First-principles data

PBEsol on HSE06 geometries run on bixbyite In2O3 in Ia-3, Sc on In's site, charge +1, spin 1/2, on the In site with 6 O at a mean 2.19 Å, about C1 symmetry, nucleus: Sc with 6 O at 2.06 to 2.21 Å, part of the defect, 2.19 Å from the atom with the most spin (remark: transition-metal guests' couplings missed their lab check) finished: isotropic ⁴⁵Sc hyperfine coupling constant A_iso = -9.92 MHz, b(⁴⁵Sc) (where A∥ = a + 2b) = -0.28 MHz